Calculated properties

compound	symmetry	system	functional	remark	result
Pd2Be	I4/mmm	-	PBEsol + Boltzmann transport	the same calculation in r2SCAN missed its lab check	electron mean free path at 295 K, as ρλ over the phonon-limited resistivity (along a) 27.1 nm; electron mean free path at 295 K, as ρλ over the phonon-limited resistivity (along c) 19.2 nm; current-weighted electron mean free path at 295 K (along a) 30.3 nm; current-weighted electron mean free path at 295 K (along c) 21.1 nm
bare Ru(0001) surface	-	band of the rock of CH2 bonded to C and S (mixed with the rock of CH3 bonded to C; one mode per cell) at the reacting site after the step EtSH → SEt* + H* (EtSH dissociates at a bond to H), 1.0 nm² surface cell	r2SCAN+rVV10	the product may have lower forms	share of the named motion in the band 68 %
amorphous In-Ga-Zn oxide (In:Ga:Zn = 1:2:1)	-	Zn atom (bonded to 4 O and 1 H; to 4 O without the defect; 1.74 Å from the defect) at interstitial H (charge -1; as H on metal; nearest metals Ga at 1.7 Å, Zn at 1.7 Å, Ga at 2.5 Å, Zn at 2.7 Å and Ga at 3.0 Å)	DFT (r2SCAN)	such values missed their lab check; a learned potential made the glass; usually not the lowest form at this charge; includes a lasting rearrangement of the glass; the sign means little, as η is near 1	quadrupole coupling C_Q of ⁶⁷Zn 11.1 MHz; field-gradient asymmetry η 0.94
pristine Cu(111)	-	Br atom (bonded to 3 Cu of the surface) of reacted SiBr4 (split into Br3Si (on Cu) and Br (on Cu)), adsorption density 1.14 nm⁻²	r2SCAN+rVV10	other products may be lower	shortest bond length Br-Cu (to the surface) 2.49 Å; longest bond length Br-Cu (to the surface) 2.52 Å; height above the adsorbate-free surface's top heavy atom 2.0 Å
gas-phase dissociative ionization e⁻ + isoprene → CH3C(CH2)CHCH + H⁺ + 2 e⁻	-	parent molecule: 2-methyl-1,3-butadiene	ωB97M-V//ωB97X-D3(BJ)	-	thermochemical threshold energy at 0 K 18.17 eV
*CH$_{3}$F → *CH$_{3}$ + *F on TaSi$_{2}$(10$\bar{1}$2) (Si-terminated)	-	-	r2SCAN+rVV10//rev-vdW-DF2	the same calculation in rev-vdW-DF2 missed its lab check	activation barrier from the adsorbed reactant 0.76 eV; energy of the transition state relative to the gas-phase reactant 0.53 eV
amorphous In-Ga-Zn oxide (In:Ga:Zn = 10:1:1)	-	Ga atom (bonded to 4 O; to 5 O without the defect; 3.60 Å from the defect) at interstitial H (charge -1; as a hydroxyl; nearest metals Ga at 2.4 Å, In at 2.4 Å, Zn at 2.6 Å, In at 2.8 Å and In at 3.1 Å)	DFT (r2SCAN)	not checked against measurements; a learned potential made the glass; metals trap two of the electrons, and in HSE06 such forms are almost never as stable as charge +1; includes a lasting rearrangement of the glass; without the cell's charged background, about 0.2 eV higher per unit of positive charge; with the core hole its sign may differ	initial-state Ga 1s binding-energy shift (relative to its element's mean in the defect-free film) 0.28 eV; initial-state Ga 1s binding-energy shift (relative to the same atom without the defect) 0.40 eV
β-Si3N4(0001) with 6.0 OH and 6.0 NH per nm²	-	reaction O-H* + HfCp(OMe)3 → O-Hf(C5H5)(OMe)2* + MeOH (HfCp(OMe)3 = (cyclopentadienyl)trimethoxohafnium), 1.50 nm² cell, gas at 10 Pa	transition-state theory on r2SCAN+rVV10	this method missed its lab check on sticking probabilities; the slab has a lower form	log10 of the net rate per site in s⁻¹, ignoring competing reactions (150 °C) 4.1; log10 of the net rate per site in s⁻¹, ignoring competing reactions (250 °C) 3.9; log10 of the net rate per site in s⁻¹, ignoring competing reactions (350 °C) 3.0; log10 of the net rate per site in s⁻¹, ignoring competing reactions (450 °C) 1.9
gaseous Ru(Me-amd)2⁺	-	doublet, cation of: bis(N,N'-dimethylacetamidinato)ruthenium	ωB97X-D3(BJ)	a ground state's spin is unsure	zero-point energy 7.227 eV
hexagonal Lu$_{3}$Ni$_{7}$B$_{2}$	P6$_{3}$/mmc	r2SCAN lattice parameters and atomic positions	HSE06 + Boltzmann transport with a constant mean free path	not checked against measurements	transverse orbital magnetoresistance Δρ/ρ (averaged over three axes, with field times mean free path at 100 T nm) 1.6 %; transverse orbital magnetoresistance Δρ/ρ (averaged over three axes, with field times mean free path at 1000 T nm) 46 %; longitudinal orbital magnetoresistance Δρ/ρ (averaged over three axes, with field times mean free path at 100 T nm) 0.67 %; longitudinal orbital magnetoresistance Δρ/ρ (averaged over three axes, with field times mean free path at 1000 T nm) 13 %
V_O in Pt(111)/a-HfO$_{2}$/Pt(111)	-	within the amorphous HfO$_{2}$ layer, d = 5.2 Å from the electrode's outermost plane, interface 2, 4 Hf neighbours, 9.9×10¹³ cm^-2	DFT (r2SCAN)	one site in one model	number of Bader electrons that the electrode gains from the defect 0.88; shortest distance across the vacancy, Hf-Hf 3.27 Å
a free-standing (101) film of 12 cation layers cut from polar orthorhombic (Pca21) HfO2	-	polar axis c, with 3 H2O taken up on each face and 1 × (H⁺ taken off on the positive face and H⁺ added on the negative face) per 36 Å² cell	r2SCAN+rVV10	not checked against measurements	surface energy (mean of both faces, relative to the crystal and free H2O at 0 K) -0.08 J/m2; energy relative to the bulk monoclinic (P21/c) phase and free H2O at 0 K 30.4 meV per cation; energy of the crystal that it was cut from relative to the bulk monoclinic (P21/c) phase 44.8 meV per cation; energy change from the bare film (per cell, taking up H2O, negative if favorable) -11.787 eV
unsupported (0001) slab of corundum-type α-Al$_{2}$O$_{3}$ (space group R$\bar{3}$c) containing 12 cation layers	-	Miller indices referred to a 4.8 × 4.8 × 13.0 Å cell, clean surface	r2SCAN+rVV10	not checked against measurements	mean bond length in cation layer 1 (counted from the surface, mean of both faces) 1.798 Å; mean bond length in cation layer 2 (counted from the surface, mean of both faces) 1.901 Å; mean bond length in cation layer 3 (counted from the surface, mean of both faces) 1.903 Å; mean bond length in cation layer 4 (counted from the surface, mean of both faces) 1.899 Å; mean bond length in cation layer 5 (counted from the surface, mean of both faces) 1.899 Å; mean bond length in cation layer 6 (counted from the surface, mean of both faces) 1.899 Å
the gas-phase dissociative ionization e⁻ + ZrCpH3 → ZrH3 + Cp⁺ + 2 e⁻	-	-	r2SCAN-D4//ωB97X-D3(BJ)	not checked against measurements	thermochemical threshold energy at 0 K 12.70 eV
amorphous In$_{2}$O$_{3}$	-	O atom (bonded to 4 In; 3.12 Å from the defect) at an O vacancy (charge 0; the missing O was bonded to 3 In; nearest metals In at 1.9 Å, In at 2.4 Å, In at 3.1 Å, In at 3.7 Å and In at 3.8 Å)	DFT (r2SCAN)	not checked against measurements; a learned potential made the glass; the structure isn't a minimum in HSE06; it may ionize in a larger cell; includes a lasting rearrangement of the glass; with the core hole its sign may differ	initial-state O 1s binding-energy shift (relative to its element's mean in the defect-free film) -0.10 eV; initial-state O 1s binding-energy shift (relative to the same atom without the defect) -0.04 eV
non-crystalline In–Ga–Zn oxide with [In]:[Ga]:[Zn] = 5:1:3	-	O atom (bonded to 1 In and 3 Zn; 3.77 Å from the defect) at an O vacancy holding one H (charge +1; as H on metal; the missing O was bonded to 2 In, 1 Ga and 1 Zn; nearest metals Ga at 2.0 Å, In at 2.3 Å, In at 2.5 Å, Zn at 2.5 Å and In at 3.4 Å)	HSE06 on r2SCAN geometries	such values missed their lab check; a learned potential made the glass	quadrupole coupling C_Q of ¹⁷O 3.55 MHz